DFT results

With PBEsol, we obtain for Ga2Al2AsSb3 (space group R3m) (on the lattice of Ga2Al2PSb3) a lowest zone-center optical phonon frequency (negative if imaginary) of 36.54 cm-1.
Calculations on Mn2FeRu (space group Pmm2) (at 4 GPa) with PET-OMat-S (machine-learned potential) yield a lowest zone-center optical phonon frequency (negative if imaginary) of 153.2 cm-1.
With PET-OMat-S (machine-learned potential), we obtain for the hafnium zinc aluminum silicide Hf3ZnAl3Si2 (space group P-62m, hexagonal) a lowest zone-center optical phonon frequency (negative if imaginary) of 90.01 cm-1.
Calculations on Cr2Mn3Al intermetallic (space group P4/mmm, tetragonal) (+1.5% equibiaxial strain in (001)) with MACE-MPA-0 (machine-learned potential) yield a lowest zone-center optical phonon frequency (negative if imaginary) of 118.0 cm-1.
Calculations on the barium cadmium oxide BaCdO2 (space group P3_121, trigonal) with PBEsol0+SOC yield a lowest zone-center optical phonon frequency (negative if imaginary) of 25.01 cm-1.
Calculations on the cesium gold arsenide Cs2AuAs (space group Cmcm, orthorhombic) (+1.5% (001) biaxial strain, out-of-plane dimension fixed) with r²SCAN yield a lowest zone-center optical phonon frequency (negative if imaginary) of 30.22 cm-1.
With r2SCAN+D3(BJ), we obtain for the hafnium titanium telluride Hf2TiTe6 (space group P-3m1, trigonal) (+2% (0001) biaxial strain, out-of-plane dimension fixed) a lowest zone-center optical phonon frequency (negative if imaginary) of 16.74 cm-1.
With r²SCAN, we obtain for Hg3Zn3SeTe5 (space group P3m1, trigonal) (at 1.5 GPa) a lowest zone-center optical phonon frequency (negative if imaginary) of 10.92 cm-1.